Computed values

LAK with a full core hole on r²SCAN geometries gives an O atom (neighbours Ga at 1.95 Å (which has 5 O), In at 2.18 Å (6 O), In at 2.18 Å (6 O), In at 2.32 Å (5 O)) in amorphous 2:3:1 indium-gallium-zinc oxide (defect-free, melt-quenched sample 4, broadened by 1 eV, energy scale aligned to the experimental peak of ZnO) (remark: not checked against measurements; a learned potential made the glass) a peak cross-section of the O K-edge absorption (1st of 3 peaks) of 0.89 Mb, a peak cross-section of the O K-edge absorption (2nd of 3 peaks) of 0.89 Mb and a peak cross-section of the O K-edge absorption (3rd of 3 peaks) of 0.35 Mb.